According to CCSD(T)//PBE0-D3(BJ), the gas-phase reaction AlH2Cl → AlCl + H2 (remark: the same calculation in ωB97M-V missed its lab check on main-group barriers) has an activation enthalpy ΔH‡ at 298 K, one step of 314.3 kJ mol⁻¹.
At the r2SCAN-D4//PBE0-D3(BJ) level, the gas-phase reaction IrCl3 + NH3 → IrCl2(NH2) + HCl (remark: not checked against measurements; the products need a change of spin; the barrier from the reactants' complex may be much higher) shows a HTS − ΣH(separated reactants) at 298 K, one step of 4.0 kJ mol⁻¹.
At the ωB97M-V//ωB97X-D3(BJ) level, the gas-phase protolysis RhCp(CO)2 + N2H4 → Rh(NH2NH)(CO)2 + CpH (remark: this method missed its lab check on activation energies) shows an activation enthalpy at 298 K relative to the separated reactants on the singlet surface of 126.2 kJ mol⁻¹.
At the CCSD(T)//ωB97M-V level, the gas-phase reaction Zr(nPr)4 → ZrH(nPr)3 + propene (remark: not checked against measurements; the saddle lies below the separated products) shows a ΔH‡_298K for a single step of 87.4 kJ mol⁻¹.
According to ωB97M-V//ωB97X-D3(BJ), the protolysis reaction TiCl4(g) + HN(CH3)2(g) → Ti(N(CH3)2)Cl3(g) + HCl(g) (remark: this method missed its lab check on activation energies) has an activation enthalpy at 298 K relative to the separated reactants on the singlet surface of 46.2 kJ mol⁻¹.
According to CCSD(T)//PBE0-D3(BJ), the gas-phase reaction Al(iPr-amd)I2 → Al(CH3)I2 + CH3CH(CH3)NC(CH3)NCHCH3 (iPr-amd: N,N'-diisopropylacetamidinate) (remark: the same calculation in ωB97M-V missed its lab check on main-group barriers; the saddle lies below the separated products; a bond opens before this saddle, over an unknown barrier) has an activation enthalpy ΔH‡ at 298 K, one step of 266.5 kJ mol⁻¹.
At the CCSD(T)//PBE0-D3(BJ) level, the gas-phase reaction GeMe3(NHtBu) → GeMe3(NH2) + Me2C=CH2 (remark: not checked against measurements) shows a ΔH‡_298K for a single step of 277.4 kJ mol⁻¹.
At the r2SCAN-D4//ωB97X-D3(BJ) level, gas-phase CH4 activation by PtCl2(CO) through oxidative addition to yield PtH(CH3)Cl2(CO) (remark: the same calculation in ωB97M-V missed its lab check on activation energies) shows an activation enthalpy at 298 K relative to the separated reactants on the singlet surface of 47.3 kJ mol⁻¹.
According to ωB97M-V//PBE0-D3(BJ), the gas-phase reaction Sn(OiPr)4 + HF → SnF(OiPr)3 + iPrOH (remark: not checked against measurements; the saddle lies below the separated products; the reactants first form a complex; the barrier from the reactants' complex may be much higher) has a HTS − ΣH(separated reactants) at 298 K, one step of -30.6 kJ mol⁻¹, a Δ‡G (one step, 298 K, 1 bar, from separated reactants) of 10 kJ mol⁻¹, a Δ‡G (one step, 500 K, 1 bar, from separated reactants) of 38 kJ mol⁻¹ and a Δ‡G (one step, 700 K, 1 bar, from separated reactants) of 66 kJ mol⁻¹.
According to ωB97M(2)//PBE0-D3(BJ), the gas-phase reaction AlH2(NEt2) → AlH + HNEt2 (remark: not checked against measurements; the program warned about an electronic state) has a ΔH‡_298K for a single step of 284.7 kJ mol⁻¹.
According to CCSD(T)//ωB97X-D3(BJ), the gas-phase reaction CH3C(O)OH + cyclo[NHSiH2NHSiH2] → CH3C(O)OSiH2NHSiH2NH2 (second reactant: a molecular model of a silazane ring of two Si; surface modeled: silicon nitride) (remark: not checked against measurements; a structure keeps a stray imaginary mode) has an activation enthalpy at 298 K relative to the separated reactants on the singlet surface of -21.4 kJ mol⁻¹.
According to ωB97M-V//PBE0-D3(BJ), the gas-phase reaction Rh(EtCp)(cod) + NH3 → Rh(NH2)(cod) + EtCpH (cod: 1,5-cyclooctadiene) (remark: not checked against measurements; the saddle lies below the separated products; the barrier from the reactants' complex may be much higher) has a HTS − ΣH(separated reactants) at 298 K, one step of 152.9 kJ mol⁻¹, a Δ‡G (one step, 298 K, 1 bar, from separated reactants) of 198 kJ mol⁻¹, a Δ‡G (one step, 500 K, 1 bar, from separated reactants) of 229 kJ mol⁻¹ and a Δ‡G (one step, 700 K, 1 bar, from separated reactants) of 260 kJ mol⁻¹.
According to ωB97M-V//ωB97X-D3(BJ), the gas-phase abstraction TiCl4 + H → TiCl3 + HCl (remark: this method missed its lab check on activation energies) has an activation enthalpy at 298 K relative to the separated reactants on the doublet surface of 33.6 kJ mol⁻¹.
According to PBE0-D3(BJ), the gas-phase reaction SiF3(NHEt) → SiF3(NH2) + C2H4 (remark: not checked against measurements) has a ΔH‡_298K for a single step of 302.1 kJ mol⁻¹ and a ΔS^‡ for one step at 298 K, 1 bar of -3 J/(mol K).
According to ωB97M(2)//PBE0-D3(BJ), the gas-phase reaction BH3 + HF → BH2F + H2 (remark: not checked against measurements; the barrier from the reactants' complex may be much higher) has a HTS − ΣH(separated reactants) at 298 K, one step of 39.4 kJ mol⁻¹.
At the r2SCAN-D4//PBE0-D3(BJ) level, the gas-phase reaction Zn(C2H5)Cl → ZnHCl + C2H4 (remark: the same calculation in ωB97M-V missed its lab check on main-group barriers) shows an activation enthalpy ΔH‡ at 298 K, one step of 204.0 kJ mol⁻¹.
At the PBE0-D3(BJ)//ωB97X-D3(BJ) level, gas-phase SiH2Cl2 activation by RhH(CO)3 through oxidative addition to yield RhH(SiH2Cl)Cl(CO)3 (remark: the same calculation in ωB97M-V missed its lab check on activation energies) shows an activation enthalpy at 298 K relative to the separated reactants on the singlet surface of 55.6 kJ mol⁻¹.
At the ωB97M-V//PBE0-D3(BJ) level, the gas-phase reaction BiH2(NEt2) → BiH + HNEt2 (remark: not checked against measurements; the products need a change of spin) shows a ΔH‡_298K for a single step of 134.9 kJ mol⁻¹, a Gibbs activation energy of the one-step reaction at 298 K and 1 bar of 135 kJ mol⁻¹, a Gibbs activation energy of the one-step reaction at 500 K and 1 bar of 136 kJ mol⁻¹ and a Gibbs activation energy of the one-step reaction at 700 K and 1 bar of 137 kJ mol⁻¹.
At the ωB97M-V//PBE0-D3(BJ) level, the gas-phase reaction Hf(iBu)(NMe2)3 → HfH(NMe2)3 + Me2C=CH2 (remark: not checked against measurements) shows a ΔH‡_298K for a single step of 121.2 kJ mol⁻¹, a Gibbs activation energy of the one-step reaction at 298 K and 1 bar of 126 kJ mol⁻¹, a Gibbs activation energy of the one-step reaction at 500 K and 1 bar of 128 kJ mol⁻¹ and a Gibbs activation energy of the one-step reaction at 700 K and 1 bar of 129 kJ mol⁻¹.
At the CCSD(T)//PBE0-D3(BJ) level, the gas-phase reaction Al(C2H5)2(dmap) → Al(CH3N(CH3)CHCH(CH3)O)(C2H5) + C2H6 (dmap: 1-dimethylamino-2-propoxide) (remark: the same calculation in ωB97M-V missed its lab check on main-group barriers) shows an activation enthalpy ΔH‡ at 298 K, one step of 253.4 kJ mol⁻¹.
According to ωB97M(2)//PBE0-D3(BJ), the gas-phase reaction Zr(OiPr)4 → Zr(OH)(OiPr)3 + propene (remark: not checked against measurements) has a ΔH‡_298K for a single step of 268.2 kJ mol⁻¹.
At the PW6B95-D3(BJ)//ωB97X-D3(BJ) level, the gas-phase protolysis Co(acac)2 + HCOOH → Co(HCOO)(acac) + Hacac (Hacac: acetylacetone (enol), acac: acetylacetonate) (remark: the same calculation in ωB97M-V missed its lab check on activation energies; the saddle lies below the separated products) shows an enthalpy change from separated reactants to the quartet-path TS at 298 K of -7.7 kJ mol⁻¹.
At the CCSD(T)//PBE0-D3(BJ) level, the gas-phase reaction Zr(MeCp)2Me(OMe) + H2O → Zr(MeCp)2Me(OH) + MeOH (remark: not checked against measurements; the saddle lies below the separated products; the barrier from the reactants' complex may be much higher) shows a HTS − ΣH(separated reactants) at 298 K, one step of 10.4 kJ mol⁻¹.
According to ωB97M-V//PBE0-D3(BJ), the gas-phase reaction Rh(C5Me5)(cod) + H2 → RhH(cod) + C5Me5H (cod: 1,5-cyclooctadiene) (remark: not checked against measurements; the saddle lies below the separated products; oxidative addition wasn't searched) has a HTS − ΣH(separated reactants) at 298 K, one step of 184.2 kJ mol⁻¹, a Δ‡G (one step, 298 K, 1 bar, from separated reactants) of 220 kJ mol⁻¹, a Δ‡G (one step, 500 K, 1 bar, from separated reactants) of 246 kJ mol⁻¹ and a Δ‡G (one step, 700 K, 1 bar, from separated reactants) of 273 kJ mol⁻¹.
According to PBE0-D3(BJ), the gas-phase reaction BH2(NHMe) → BH + MeNH2 (remark: not checked against measurements; the saddle lies below the separated products) has a ΔH‡_298K for a single step of 440.9 kJ mol⁻¹ and a ΔS^‡ for one step at 298 K, 1 bar of 3 J/(mol K).
According to PBE0-D3(BJ), the gas-phase reaction ZrCl3(OEt) → ZrHCl3 + MeCHO (remark: not checked against measurements; the saddle lies below the separated products) has a ΔH‡_298K for a single step of 217.8 kJ mol⁻¹ and a ΔS^‡ for one step at 298 K, 1 bar of -2 J/(mol K).
According to CCSD(T)//ωB97X-D3(BJ), the gas-phase silylation reaction TiCl4 + Si2H6 → Ti(SiH3)Cl3 + SiH3Cl (remark: not checked against measurements; its basis overbinds saddles with such heavy atoms, so the barrier is probably too low) has an activation enthalpy at 298 K relative to the separated reactants on the singlet surface of 179.2 kJ mol⁻¹.
At the PBE0-D3(BJ) level, the gas-phase reaction Si(OEt)4 → SiH(OEt)3 + MeCHO (remark: not checked against measurements) shows a ΔH‡_298K for a single step of 294.0 kJ mol⁻¹ and a ΔS^‡ for one step at 298 K, 1 bar of -1 J/(mol K).
According to r2SCAN-D4//PBE0-D3(BJ), the gas-phase reaction Zn(OtBu)2 → Zn(OH)(OtBu) + Me2C=CH2 (remark: not checked against measurements) has a ΔH‡_298K for a single step of 225.3 kJ mol⁻¹.
According to CCSD(T)//PBE0-D3(BJ), the gas-phase reaction SbH2(OEt) → SbH2(OH) + C2H4 (remark: not checked against measurements) has a ΔH‡_298K for a single step of 260.3 kJ mol⁻¹.
According to r2SCAN-D4//PBE0-D3(BJ), the gas-phase reaction Al(NMe2)3 + NH3 → Al(NH2)(NMe2)2 + HNMe2 (remark: not checked against measurements; the saddle lies below the separated products; the reactants first form a complex; the barrier from the reactants' complex may be much higher) has a HTS − ΣH(separated reactants) at 298 K, one step of -39.2 kJ mol⁻¹.
At the ωB97M(2)//PBE0-D3(BJ) level, the gas-phase reaction TaBr5 + NH3 → TaBr4(NH2) + HBr (remark: not checked against measurements; the barrier from the reactants' complex may be much higher) shows a HTS − ΣH(separated reactants) at 298 K, one step of 31.2 kJ mol⁻¹.